According to DFT (LDA), the (10-10) surface of IrPd2Te6 (space group P-31m) (12.3 Å film) has an electronic density of states near the Fermi level (within about 0.2 eV) of 0.626 states/eV per atom.